We ran optB88-vdW on C_i^{×} in SrScPt2In (space group I-4m2, tetragonal) (supercell size: 25 atoms, reference: pure elements) (remark: doubtful: it includes the strain energy of another functional's geometry) and found that its defect formation enthalpy ΔHf is 1.72 eV.
When B4PAsSb2 (space group I-42m, tetragonal) is calculated with r2SCAN, the lattice parameter a is 4.948 Å and the lattice parameter c is 9.966 Å.
When Ge_Si (next to 1 Mo, 5 Si and 4 W) in W3MoSi8 (space group Cmmm, orthorhombic) (12.5% Ge-doped) is calculated with r2SCAN, the electronic DOS in a window of about ±0.4 eV centered on the Fermi energy is 0.113 states/eV per atom.
When AgCu2GaS4 (space group Pmn21, orthorhombic) is calculated with SevenNet-0 (machine-learned potential), the average volume per atom is 19.8 Å3/atom.
We ran r2SCAN on the (11-20) surface of YScAu2Ge2 (space group P3m1) (6.5 Å film) and found that its surface formation energy is 1.42 J/m2.
We ran r²SCAN+SOC on Ta_W^{×} (14-fold site) in Ta2W3Mo2 (space group C2/m, monoclinic) (28-atom host supercell) and found that its electronic DOS in a window of about ±0.4 eV centered on the Fermi energy is 0.535 states/eV per atom.
When Al6AsSb5 (space group C2) is calculated with PBEsol, the E_form is -0.16 eV atom⁻¹.
When In4SbSe3 (100) (space group I4/mmm, tetragonal) (film 11.8 angstroms in thickness) is calculated with HSE06, the calculated bandgap is 0.00 eV.
When Ni substituting for Rh in Hf2RhAl3 (space group R-3m) (1 in 4) is calculated with PBEsol, the energy of substitution is 0.81 eV.
When CoPtNi3 (110) (space group I4mm, tetragonal) (film 5.5 angstroms in thickness) is calculated with MACE-MPA-0 (machine-learned potential), the surface formation energy is 2.18 J/m2.
We ran r²SCAN+D3(BJ) on BiSbSeTe2 (space group Cm, monoclinic) and found that its CBM effective mass is 0.18 m0.
We ran r2SCAN on B1 MgSe and found that its average volume per atom is 20.5 Å3/atom.
When PtPd2Cu9 (space group P4/mmm) is calculated with r²SCAN+SOC, the electronic DOS in a window of about ±0.4 eV centered on the Fermi energy is 0.391 states/eV per atom.
We ran r2SCAN on CsLiCu2Br4 (space group I222, orthorhombic) and found that its harmonic mean of the directional hole effective masses is 1.749 m0.
We ran r²SCAN+rVV10 on an ultrathin sheet of Ni5SnSe2 (space group I4/mmm, tetragonal) (2-layer) and found that its electronic DOS in a window of about ±0.2 eV centered on the Fermi energy is 0.583 states/eV per atom.
We ran MACE-MPA-0 (machine-learned potential) on Cr2Fe (space group Fmmm) and found that its average volume per atom is 11.6 Å3/atom.